First-principles data

r2SCAN+rVV10 with HSE06 band edges run on HfS3(001) on top of ZrS3(001) finished: valence-band offset (HfS3 minus ZrS3) = 0.0135 eV, conduction-band offset (HfS3 minus ZrS3) = -0.0148 eV
r2SCAN+rVV10 with HSE06 band edges run on Y3TaO7(110) on top of SnSe(100) [Pnma] finished: valence-band offset (Y3TaO7 minus SnSe) = -2.75 eV, conduction-band offset (Y3TaO7 minus SnSe) = 1.34 eV
r2SCAN+rVV10 with HSE06 band edges run on SiO2(001) [P41212] on top of cubic ZnS(100) finished: valence-band offset (SiO2 minus ZnS) = -1.77 eV, conduction-band offset (SiO2 minus ZnS) = 2.38 eV [lab value: the interface of SiO2 with ZnS: valence band offset = 2.8 eV (ZnS's edge is the higher, (111) face)]
r2SCAN+rVV10 with HSE06 band edges run on BaO(100) on top of Ba2NF(10-14) finished: valence-band offset (BaO minus Ba2NF) = -1.58 eV, conduction-band offset (BaO minus Ba2NF) = -0.190 eV
r2SCAN+rVV10 with HSE06 band edges run on P4mm PbTiO3(100) on Cmcm Sr3Sn2O7(100) finished: valence-band offset (PbTiO3 minus Sr3Sn2O7) = 1.18 eV, conduction-band offset (PbTiO3 minus Sr3Sn2O7) = -0.0950 eV
r2SCAN+rVV10 with HSE06 band edges run on BaF2(111) on top of NaCl(100) finished: valence-band offset (BaF2 minus NaCl) = -1.69 eV, conduction-band offset (BaF2 minus NaCl) = 0.457 eV
r2SCAN+rVV10 with HSE06 band edges run on NaCl(100) on top of InPO4(010), lattice match 2 finished: valence-band offset (NaCl minus InPO4) = 0.863 eV, conduction-band offset (NaCl minus InPO4) = 3.02 eV
r2SCAN+rVV10 with HSE06 band edges run on MgAl2O4(100) on top of Si(110), lattice match 3 finished: valence-band offset (MgAl2O4 minus Si) = -4.15 eV, conduction-band offset (MgAl2O4 minus Si) = 2.01 eV
r2SCAN+rVV10 with HSE06 band edges run on SnS(100) on top of SnSe(100) [Pnma] finished: valence-band offset (SnS minus SnSe) = -0.0423 eV, conduction-band offset (SnS minus SnSe) = 0.204 eV
r2SCAN+rVV10 with HSE06 band edges run on GaS(0001) on top of SrMg2Bi2(0001) finished: valence-band offset (GaS minus SrMg2Bi2) = -2.56 eV, conduction-band offset (GaS minus SrMg2Bi2) = -0.852 eV
r2SCAN+rVV10 with HSE06 band edges run on SnO2(100) on top of Nb2O5(001), lattice match 2 finished: valence-band offset (SnO2 minus Nb2O5) = -0.568 eV, conduction-band offset (SnO2 minus Nb2O5) = -1.82 eV
r2SCAN+rVV10 with HSE06 band edges run on CaF2(110) on top of InGaN2(100) [wurtzite (11-20)] finished: valence-band offset (CaF2 minus InGaN2) = -4.56 eV, conduction-band offset (CaF2 minus InGaN2) = 3.34 eV